Computed values

crystal  symmetry  system  functional  remark  result
rock salt PbS  -  (001)-oriented surface, 14.8 Å thick film  LAK  doubtful: it includes the strain energy of another functional's geometry  surface energy 0.2 J/m2
GeSiW  Amm2, #38  neutral antisite W on the Ge sublattice (next to 2 Ge, 3 Si and 5 W), pure-element reservoirs, 24-atom supercell  DFT-PBE  doubtful: it includes the strain energy of another functional's geometry  formation energy 2.4 eV